First-principles data

formula & case & functional & remark & intrinsic domain-wall motion barrier (no defect) for the same wall area [eV] \\
\hline
oxygen substituting for nitrogen at the 180-degree domain wall on (10$\bar{1}$0) in wurtzite AlN & the zigzag inversion boundary IDB*, at -2% biaxial strain across the polar axis, charge +1, one defect per 92 Å² of wall, wall moving held flat & r²SCAN on r²SCAN+rVV10 geometries & not checked against measurements & 3.798 \\
W in place of Nb at the 180° domain wall on (11-20) in R3c LiNbO3 & the Y wall, charge +1, defect at (0.5, 0.5, 0.5) of the non-polar parent's rhombohedral cell, one defect per 82 Å² of wall & r²SCAN on r²SCAN+rVV10 geometries & not checked against measurements & 0.214 \\
La substituting for Hf at the 180° domain wall on (010) in ferroelectric orthorhombic (Pca2_1) HfO$_2$ & with the tetragonal pattern reversed and the polar layers in register, which is locally Pbca, charge -1, defect at (0, 0, 0) of the non-polar parent's cell, one defect per 53 Å² of wall, wall moving with oxygen staying in its cation tetrahedron & r²SCAN+rVV10 & not checked against measurements & 2.124 \\
La_Hf + V_O complex at the (100)-plane 180° domain wall in Pca2₁ orthorhombic Hf$_{0.5}$Zr$_{0.5}$O$_2$ & with the tetragonal pattern reversed and the polar layers in register, cations ordered in planes that alternate along c, charge +1, defect at (0, 0, 0) and (-0.25, -0.25, 0.25) of the non-polar parent's cell, 3-fold O site, one defect per 51 Å² of wall, wall moving with oxygen crossing the cation plane & PBEsol on r²SCAN+rVV10 geometries & not checked against measurements & 0.116 \\